amorphous In-Ga oxide (In:Ga = 2:1), O atom (neighbours Ga at 1.90 Å (which has 5 O), Ga at 2.01 Å (5 O), In at 2.10 Å (6 O), In at 2.33 Å (6 O)), defect-free, quenched sample 8
functional: DFT-r2SCAN
remark: not checked against measurements; a learned potential made the glass
initial-state O 1s binding-energy shift (relative to its element's mean in the defect-free film): 0.37 eV

Ir(211) surface step HCOOH(a) → CHOH(a) + O(a) (1.6 MeCp/nm² preadsorbed), 1.82 nm² cell
functional: harmonic transition-state theory on optB88-vdW//rev-vdW-DF2
remark: the same calculation in rev-vdW-DF2 missed its lab check on clean surfaces' barriers; any barrier to entering the layer is left out
log10 of the reaction probability per collision from the gas (300 °C, if the layer doesn't block it): -0.1

W on Ga's site near the interface of amorphous Al2O3 on amorphous InGa3Zn2O8, 0.6 Å into the amorphous InGa3Zn2O8 from interface 1, at a site bonded to 4 O, Fermi level at the VBM of amorphous InGa3Zn2O8, against bcc W and α-Ga
functional: DFT-HSE06
remark: one site in one model; includes a wider rearrangement of the stack; not converged with the cell's size; a hybrid's energy for a metal is a doubtful reference; not checked against measurements
formation energy (charge +2): -4.99 eV

clean Rh(111), band of the wag of CH2 bonded to C and two Rh (one mode per cell) at the reacting site before the step Et* + H* → C2H6 (earlier: C2H6 dissociates at a bond to H), 1.0 nm² cell
functional: rev-vdW-DF2
remark: such values missed their lab check in r2SCAN+rVV10
harmonic wavenumber: 1187 cm-1